LuVO3 [Pnma] by r²SCAN+U → calculated band gap 1.03 eV